Simulation summary

HF2⁻-mediated Ta–O bond scission in the Ta2O5 model cluster TaO(OH)2-OTaO(OH)2 in water, 3 extra explicit H2O, [etchant] = 1 M, incoming ligand coordinates to the metal first
functional: r2SCAN-D4/SMD//B3LYP-D4
remark: this method missed its lab check; includes the metal's uptake of water; the metal may hold too few waters; forms with a further bridge, which can be much lower, were left out
relative Gibbs energy of IM3 (bond unbroken, new non-aqua ligand on the metal center, separated reactants = 0, 25 °C): -129.4 kJ mol⁻¹
ΔG(separated reactants → product complex) at 25 °C: -104.8 kJ mol⁻¹